Calculated properties

AlGaLaZn₂, film with its surfaces parallel to the (100) planes, about 10 Å thick ({100} on the underlying tetragonal axes); DFT (r2SCAN); E_vac − EF: 3.9 eV
cubic Al₁₂Cr (Im3̄, cubic); rMS-RPBEl; DOS near EF (about ±0.4 eV): 0.383 states/eV per atom
monoclinic Ca₅SeSrTe₅ (Cm, monoclinic); DFT (r2SCAN); E_form: -2.0 eV/atom
tetragonal CoCu₂Zr (I4/mmm, tetragonal), neutral Co(Cu) center, 36-atom cell; DFT (LDA); DOS near EF (about ±0.4 eV): 0.402 states/eV per atom
hexagonal Fe₃Mn(0001) (P6₃/mmc, hexagonal), 5.8 Å film; DFT (r2SCAN); magnetic moment per atom: 3.1 μ_B/atom
monoclinic N₃NbSr₂ (C2/c, monoclinic); hybrid DFT (HSE06); minimum interatomic distance: 1.877 angstrom
cubic Br₆Fr₂InNa (Fm3̄m, cubic), neutral Inᵢ center, 30-atom cell; DFT (r2SCAN); largest displacement magnitude among host-lattice atoms: 0.578 angstrom
Ti3Al (P63/mmc), Y substituting for Ti, 1 in 18; BEEF-vdW; substitution energy: 1.3 eV